First-principles data

Formula	System	Method	Remark	Energy relative to the wurtzite phase [meV per formula unit]
halite-type Al$_{0.67}$Sc$_{0.33}$N with lutetium replacing 4.17% of the host cations	zero external stress, random alloy modelled by one Al$_{30}$Sc$_{16}$Lu$_{2}$N$_{48}$ SQS	HSE06 on r2SCAN+rVV10 geometries	the same calculation in r2SCAN+rVV10 missed its lab check	124.8
planar-constrained hexagonal h-Al$_{0.75}$Sc$_{0.25}$N with 16.7% of the cations replaced by Y	zero external stress, random alloy modelled by one Al$_{28}$Sc$_{12}$Y$_{8}$N$_{48}$ SQS	PBEsol	not checked against measurements	79.4
zinc-blende-type AlN alloyed with Sc at a cation fraction of 33.3%	zero external stress, random alloy modelled by one Al$_{32}$Sc$_{16}$N$_{48}$ SQS	HSE06 on r2SCAN+rVV10 geometries	not checked against measurements	53.7
planar-constrained hexagonal h-Ga$_{0.75}$Sc$_{0.25}$N with 8.33% of the cations replaced by Lu	zero external stress, random alloy modelled by one Ga$_{32}$Sc$_{12}$Lu$_{4}$N$_{48}$ SQS	r2SCAN+rVV10	not checked against measurements	213.5
Ca-V co-doped h-BN-like AlN (8.33% Ca, 4.17% V of cation sites), constrained to be planar	zero external stress, random alloy modelled by one Al$_{42}$Ca$_{4}$V$_{2}$N$_{48}$ SQS	HSE06 on r2SCAN+rVV10 geometries	not checked against measurements	189.4
halite-type GaN with scandium replacing 33.3% of the host cations	zero external stress, random alloy modelled by one Ga$_{32}$Sc$_{16}$N$_{48}$ SQS	HSE06 on r2SCAN+rVV10 geometries	the same calculation in r2SCAN+rVV10 missed its lab check	427.0
zinc-blende Al$_{0.67}$Sc$_{0.33}$N co-doped with 8.33% Mg on the cation sublattice and 8.33% O on the anion sublattice	zero external stress, random alloy modelled by one Al$_{28}$Sc$_{16}$Mg$_{4}$N$_{44}$O$_{4}$ SQS	HSE06 on r2SCAN+rVV10 geometries	not checked against measurements	121.7
B1-phase Al$_{0.75}$Sc$_{0.25}$N with Zr occupying 6.25% of the cation sites and 2.08% of the cation sites vacant for charge compensation	zero external stress, random alloy modelled by one Al$_{32}$Sc$_{12}$Zr$_{3}$N$_{48}$ SQS	LDA	the same calculation in r2SCAN+rVV10 missed its lab check	21.1